Computed values

RbSn3SbTe5 (Cm), temperature: 300 by PET-OMAD, anharmonic (SCPH), static frequency at 300 K (on a structure that the potential relaxed and DFT didn't) → static ω(Γ) of the lowest optical branch at T = 300 K (SCPH, MLIP) 14 cm-1
LiY2AgS4 (lithium yttrium silver sulfide) (C2/m), temperature: 300 by self-consistent phonons (a learned potential corrected by PBEsol, on DFT's structure as the potential relaxed it when warm) → static ω_min in the superlattice (300 K, SCPH, PBEsol-corrected MLIP) 15 cm-1, static SCPH frequency of the lowest cell-doubling mode at 300 K with a PBEsol-corrected potential 17 cm-1, static SCPH frequency of the lowest Γ-point optical mode at 300 K with a PBEsol-corrected potential 26 cm-1, static SCPH frequency of the lowest Γ-point optical mode (when that mode is polar) at 300 K with a PBEsol-corrected potential 26 cm-1, anharmonicity measure σ at 300 K including zero-point motion (SCPH, PBEsol-corrected potential) 0.34, SCPH volume V at T = 300 K using an interatomic potential corrected to PBEsol 20.35 Å³/atom
Sn(SCN)2 (P-1) by r2SCAN+rVV10 → ΔHf 0.1 eV/atom
SnGeTe2 (R-3m) by HSE06+D3 → mean atomic volume 28 Å³/atom
NaAlB2O5 (P1) by r2SCAN+rVV10 → crystal density 2.63 g/cm^3, E_compound − E_competing phases 66 meV/atom, cohesion energy 6.25 eV/atom
Bi2MgTeO6 (R-3) by r²SCAN → ΔHf -1.4 eV/atom
lithium bromosodalite (Li4Al3Si3O12Br) by r2SCAN, of the electrons alone, at long wavelengths → birefringence 0.000, index of refraction (n) 1.558
LuNiIrB (lutetium nickel iridium boride) (P3212) by GGA-PBE → lowest intraband plasma frequency over all polarization directions 1.63 eV, ωp (maximum over directions) 2.34 eV, vF (rms) 1.86 10⁵ m/s, resistivity scaling figure of merit ρ0 × λ 28.3 10⁻¹⁶ Ω m², ρλ along the best axis 18.5 10⁻¹⁶ Ω m², product of bulk resistivity and mean free path along the least favourable axis 38.7 10⁻¹⁶ Ω m²
Na2SnTeO6 (R-3) by a calculation of effective masses (r2SCAN on HSE06's structure, without spin-orbit coupling) → lowest hole effective mass in any crystal direction 1.88 m_e, mh* along the heaviest direction 4.41 m_e, splitting between the top two valence bands at the VBM 0.00 eV, minimum CB to CB+1 separation ΔE_min around the CBM 5.00 eV, smallest energy separation to the next band among states near the valence band maximum 0.00 eV
Ba2MgMoO6 (Fm-3m) by r2SCAN+rVV10 with independent particles and HSE06's gap, where absorption reaches 1 per μm (remark: by direct transitions alone, 0.32 eV above the indirect gap) → photon energy at which the absorption coefficient reaches 1 μm⁻¹ 3.79 eV
Rb6(TeO3)TeF2 (R3m) by an independent-particle absorption spectrum (r2SCAN, shifted to HSE06's gap) → Δn at 589 nm 0.089, index of refraction at 589 nm 1.88, calculated absorption onset relative to the band gap 0.07 eV
Ba2CaLaBi3 (P213) by r²SCAN → calculated smallest direct gap 0.93 eV
Y2InAl3 (P63/mmc) by r²SCAN → planar-surface αs 42 %, plasmonic FOM (−Re ε/Im ε) at 250 nm 0.90, optical reflectivity at a wavelength of 250 nm 63 %, difference in reflectivity between polarization directions at a wavelength of 250 nm 3 points
LaGeAsO6 (P312) by r²SCAN → mean atomic volume 12 Å³/atom
Ni3HgSnS2 (nickel mercury tin sulfide) (R-3m) by r²SCAN → magnetic moment 0.0 μB/atom
phenacite-type Li2WO4, temperature: 300 by r²SCAN → c-axis lattice thermal conductivity at 300 K from the Boltzmann transport equation with r2SCAN 3.94 W m⁻¹ K⁻¹